Calculated properties

According to GGA-PBEsol, Ti6GaSi in P-6m2 has a density of states within about 0.4 eV of the Fermi level of 0.973 states/eV per atom. At the r2SCAN-L level, a neutral hydrogen interstitial (Hᵢ) in AlBa₃O₉Sn₂ in P3̄m1 (simulation box of 30 atoms) shows a density of states within about 0.4 eV of the Fermi level of 0.422 states/eV per atom. At the r²SCAN level, Au substituting for Zn (next to 4 Ca and 4 Sr) in SrCa3Zn2 in P4mm (1 in 8) shows a density of states within about 0.4 eV of the Fermi level of 0.784 states/eV per atom. According to HSE, In₃Pd₂ in P3̄m1 has a density of states within about 0.4 eV of the Fermi level of 0.242 states/eV per atom.